Task: estimate the r2SCAN on HSE06 geometries result for the complex formed by Si incorporated on the Al sublattice and Mg incorporated on the Al sublattice (Si_Al–Mg_Al) in theta-Al₂O₃ (charge -1, spin 1/2, on the Al site with 4 O at a mean 1.77 Å and the Al site with 6 O at a mean 1.93 Å, about C1 symmetry, nucleus: Al with 6 O at 1.82 to 2.05 Å, 3.31 Å from the atom with the most spin) (remark: this charge is never the stable one; the isotropic part lacks core polarization).
Answer: isotropic hyperfine parameter a for ²⁷Al 77.5 MHz and ²⁷Al dipolar hyperfine coupling b (A_∥ = a_iso + 2b) 3.59 MHz

Q: What does PBEsol on HSE06 geometries give for Ta incorporated on the Al sublattice (Ta_Al) in AlN (aluminum nitride) (charge -1, spin 3/2, about Cs symmetry, nucleus: Al with 4 N at 1.85 to 1.91 Å, 3.34 Å from the atom with the most spin) (remark: sensitive to the k-mesh; the isotropic part lacks core polarization)?
A: The isotropic hyperfine parameter a for ²⁷Al is 12.6 MHz and the ²⁷Al dipolar hyperfine coupling b (A_∥ = a_iso + 2b) is 0.61 MHz.